{"formula": "CsRbPb2STe2", "sg": "Cm, no. 8", "xc": "r2SCANh", "calculated band gap Eg [eV]": 1.53}
{"formula": "H6S2IBr", "sg": "R3m, no. 160", "xc": "DD-r2SCANH", "calculated band gap Eg [eV]": 6.37}
{"formula": "MgScTi", "sg": "P4/nmm", "case": "on the lattice of MgScZr", "xc": "HISS", "calculated band gap Eg [eV]": 0.00}
{"formula": "TiClI3", "sg": "P6_3mc, no. 186", "xc": "TASK", "calculated band gap Eg [eV]": 2.50}
{"formula": "Cd3Zn4Se7", "sg": "R3m, no. 160", "xc": "LDA", "calculated band gap Eg [eV]": 0.45}
{"formula": "Cd2HgSnS4", "sg": "Pmm2, no. 25", "case": "lattice parameters set to Cd2HgZnS4 values", "xc": "r2SCAN0+SOC", "calculated band gap Eg [eV]": 2.03}
{"formula": "Ti4C3", "sg": "R3m", "case": "on the lattice of Mo4C3", "xc": "HSE", "calculated band gap Eg [eV]": 0.00}
{"formula": "ZrFeNiSi2", "sg": "I-4m2, no. 119", "xc": "LDA", "calculated band gap Eg [eV]": 0.00}
{"formula": "Al2In2PAsSb2", "sg": "Cm", "case": "-1.5% uniaxial strain along [100], other dimensions held", "xc": "GGA-PBEsol", "calculated band gap Eg [eV]": 0.00}
{"formula": "K2NiF4-type rubidium tetrafluorozincate", "sg": "I4/mmm, no. 139", "xc": "HSE", "calculated band gap Eg [eV]": 6.73}
{"formula": "Ir2Au", "sg": "I4/mmm, no. 139", "case": "lattice parameters set to Ir2Pt values", "xc": "HSE", "calculated band gap Eg [eV]": 0.00}
{"formula": "MgCaZn3Te5", "sg": "Imm2, no. 44", "xc": "DD-r2SCANH", "calculated band gap Eg [eV]": 2.74}